DFT results

famatinite (Cu₃S₄Sb), (102) face by r²SCAN → work function 5.4 eV